Q: What does DFT (LDA) give for Pd3P2S8 (P-3m1)?
A: The m_e* is 1.03 m0.

Task: estimate the PBE+D3(BJ) result for tetragonal AlInN2 (P-4m2).
Answer: m_e* 0.16 m0

Task: estimate the r2SCAN+rVV10 result for rhombohedral ScCl3 (R-3) (+4.5% biaxial strain in the (0001) plane) (remark: doubtful).
Answer: m_e* 7.93 m0

Q: What does DFT (PBE) give for ScInGaN3 (I4mm)?
A: The m_e* is 0.12 m0.

Task: estimate the DFT (LDA) result for cubic TiPbO3 (Pm-3m) (at 5 GPa) (remark: doubtful).
Answer: m_e* 0.61 m0

Task: estimate the LAK result for tetragonal Sn2GeSi (P-4m2) (remark: doubtful: the gap is so narrow that the bands may be inverted).
Answer: m_e* 0.02 m0

Task: estimate the DFT (PBE) result for Hf2ZrTiO8 (I-42m) (+1.6% uniaxial strain along [100]).
Answer: m_e* 2.72 m0

Q: What does DFT (PBE) give for rhombohedral PdBeF6 (R-3) (-2.4% biaxial strain in the (0001) plane) (remark: doubtful)?
A: The m_e* is 3.26 m0.

Task: estimate the PBE+D3 result for monoclinic Bi2IBr (Cm) (+1.5% shear strain between [100] and [010]).
Answer: m_e* 0.27 m0

Q: What does PBE+D3(BJ) give for orthorhombic Mo3WS8 (Imm2) (+1.5% uniaxial strain along [100], other dimensions held) (remark: doubtful)?
A: The m_e* is 0.62 m0.

Task: estimate the DFT (LDA) result for ilmenite NaSbO3 (R-3).
Answer: m_e* 0.38 m0

Q: What does DFT (PBE) give for BaCaRe2H18 (P-3m1) (+2.4% uniaxial strain along [0001])?
A: The m_e* is 1.56 m0.

Q: What does DFT (LDA) give for Zr2Sn3S5Se5 (P3m1)?
A: The m_e* is 0.57 m0.

Task: estimate the DFT (PBE) result for cubic CaF2 (-1% biaxial strain in the (001) plane).
Answer: m_e* 0.55 m0

Q: What does rVV10 give for InSbSe3 (R3m)?
A: The m_e* is 0.24 m0.

Task: estimate the PBEsol+D3 result for monoclinic AlAuCl4 (C2/m).
Answer: m_e* 0.44 m0

Q: What does DFT (PBEsol) give for cubic perovskite NbKO3?
A: The m_e* is 0.38 m0.

Q: What does vdW-DF give for Sr2LaRuO6 (R-3)?
A: The m_e* is 0.82 m0.

Q: What does DFT (PBEsol) give for orthorhombic Ti2N2O (Cmc21) (-0.75% biaxial strain in the (010) plane)?
A: The m_e* is 0.89 m0.

Q: What does DFT (PBEsol) give for tetragonal CaO2 (I4/mmm) (on the lattice of SrO2)?
A: The m_e* is 0.97 m0.

Q: What does DFT (PBEsol) give for trigonal YInO3 (P3m1)?
A: The m_e* is 0.30 m0.

Q: What does DFT (PBEsol) give for TiSiO4 (C2) (at 4 GPa)?
A: The m_e* is 3.87 m0.

Task: estimate the DFT (r2SCAN) result for orthorhombic Ti2HfBa3O9 (Pmm2) (+2.4% biaxial strain in the (100) plane) (remark: doubtful).
Answer: m_e* 0.95 m0

Task: estimate the DFT (PBE) result for scheelite-type HfGeO4.
Answer: m_e* 0.75 m0